{"formula": "trigonal NbNi2Ag3Al2", "sg": "P3m1", "xc": "DFT-PBEsol", "density of states within about 0.2 eV of the Fermi level [states/eV per atom]": 0.524}
{"formula": "ScHfAu4", "sg": "C2/m", "xc": "BLYP", "density of states within about 0.2 eV of the Fermi level [states/eV per atom]": 0.259}
{"formula": "Ti2CrRh", "sg": "P4/mmm", "xc": "LDA (VWN)", "density of states within about 0.2 eV of the Fermi level [states/eV per atom]": 0.782, "mean Fermi velocity [10⁵ m/s]": 3.127}
{"formula": "hexagonal Zr6PdBi2", "sg": "P-62m", "xc": "rev-vdW-DF2", "density of states within about 0.2 eV of the Fermi level [states/eV per atom]": 0.738}
{"formula": "rhombohedral Ru4CuAl3", "sg": "R-3m", "xc": "LAK", "density of states within about 0.2 eV of the Fermi level [states/eV per atom]": 0.942}
{"formula": "cubic CoNi", "sg": "Pm-3m", "experiment": "CoNi (Fm-3m): ordered moment 1.8 μB (for Co, neutron diffraction)", "xc": "DFT (LDA)", "density of states within about 0.2 eV of the Fermi level [states/eV per atom]": 1.879, "mean Fermi velocity [10⁵ m/s]": 2.069, "spin polarisation near the Fermi level [%]": -78.86, "largest spin moment on one atom [μB]": 1.600}
{"formula": "tetragonal WAsBi", "sg": "I4/mmm", "case": "in the unit cell of WSbBi", "xc": "SCAN+rVV10", "density of states within about 0.2 eV of the Fermi level [states/eV per atom]": 0.675}
{"formula": "orthorhombic PtNi2Cu3", "sg": "Amm2", "case": "+1.12% [001]/[100] shear strain", "xc": "DFT-PBEsol", "density of states within about 0.2 eV of the Fermi level [states/eV per atom]": 0.709, "energy relative to the unstrained cell [meV/atom]": 0.198, "shear stress [GPa]": 0.476}
{"formula": "monoclinic Ti2WAl2", "sg": "C2/m", "case": "-1.2% (001) biaxial strain", "xc": "optB88-vdW", "density of states within about 0.2 eV of the Fermi level [states/eV per atom]": 0.679}
{"formula": "tetragonal VPd6In", "sg": "P4/mmm", "case": "at a pressure of 10 GPa", "xc": "TM", "density of states within about 0.2 eV of the Fermi level [states/eV per atom]": 0.544, "spin polarisation near the Fermi level [%]": 37.65, "largest spin moment on one atom [μB]": 0.589}
{"formula": "Sc4IrCoFe2", "sg": "R-3m", "xc": "DFT-PBEsol", "density of states within about 0.2 eV of the Fermi level [states/eV per atom]": 1.112}
{"formula": "tetragonal Sc2Pd3Ag", "sg": "P4mm", "case": "+1% (001) biaxial strain", "xc": "DFT (LDA)", "density of states within about 0.2 eV of the Fermi level [states/eV per atom]": 0.593}
{"formula": "tetragonal CeTi2B2", "sg": "I4/mmm", "xc": "DFT-r2SCAN", "density of states within about 0.2 eV of the Fermi level [states/eV per atom]": 1.174}
{"formula": "SrMnP", "sg": "P4/nmm", "case": "at 1.5 GPa", "xc": "PBEsol+SOC", "density of states within about 0.2 eV of the Fermi level [states/eV per atom]": 0.630, "largest spin moment on one atom [μB]": 1.544, "largest orbital moment on one atom, in size [μB]": 0.022}
{"formula": "tetragonal Gd2MoO2", "sg": "I4/mmm", "case": "in the unit cell of Gd2BiO2", "xc": "MVS", "density of states within about 0.2 eV of the Fermi level [states/eV per atom]": 0.242, "spin polarisation near the Fermi level [%]": -54.02, "largest spin moment on one atom [μB]": 6.772}
{"formula": "tetragonal SrAg2Si2", "sg": "I4/mmm", "case": "-2% (001) biaxial strain", "xc": "DFT-PBEsol", "density of states within about 0.2 eV of the Fermi level [states/eV per atom]": 0.281, "energy relative to the unstrained cell [meV/atom]": 6.380, "mean in-plane stress, positive in tension [GPa]": -2.704}